Computed values

We ran DFT (PBEsol) on the Hf vacancy on Si-terminated C49 HfSi2(021) (non-reconstructed surface) (remark: the same calculation in r2SCAN missed its lab check on pure metals' adatoms; its lowest form is Si vacancy plus Hf vacancy plus Si adatom; a lower path may exist; a lower form of the defect may exist; another, rearranged cut of this plane is lower; this ideal face wouldn't be stable in equilibrium) and found that its migration barrier across [100] relative to the lowest metastable state on the path is 3.32 eV and its relative saddle energy (path ⊥ [100], unreconstructed defect taken as zero) is 3.13 eV.

When paired Ti and Si vacancies in orthorhombic TiSi (titanium monosilicide) (space group Pnma, no. 62) is calculated with DFT (r2SCAN) (remark: this method missed its lab check on diffusion in compounds; uses lower magnetic states in which it wasn't relaxed), the migration barrier along the c axis relative to the lowest metastable state on the path is 1.57 eV.

We ran DFT (r2SCAN) on complex of one Pd atom on an Al site and one Al vacancy in trigonal Al₃Pd₂ (space group P3̄m1, no. 164) (remark: this method missed its lab check on diffusion in compounds; its lowest form is 2 × Al vacancy plus Pd interstitial; a lower path may exist) and found that its migration barrier along the c axis relative to the lowest metastable state on the path is 1.09 eV and its saddle-point energy relative to the unreconstructed defect, along c is 0.91 eV.

We ran DFT (PBEsol) on the Si vacancy on Ni-terminated δ-Ni2Si(100) (without reconstruction, thermodynamically most stable termination) (remark: the same calculation in r2SCAN missed its lab check on pure metals' adatoms; its lowest form is Ni vacancy plus Ni on Si's site; a lower path may exist) and found that its migration barrier across [010] relative to the lowest metastable state on the path is 2.47 eV.

When complex of one Ni atom on an Si site and one Si vacancy in orthorhombic NiSi (nickel monosilicide) (space group Pnma, no. 62) is calculated with DFT (r2SCAN) (remark: this method missed its lab check on diffusion in compounds; its lowest form is Ni vacancy plus 2 × Ni on Si's site; a lower path may exist; uses lower magnetic states in which it wasn't relaxed), the migration barrier along the c axis relative to the lowest metastable state on the path is 1.43 eV and the saddle-point energy relative to the unreconstructed defect, along c is 1.50 eV.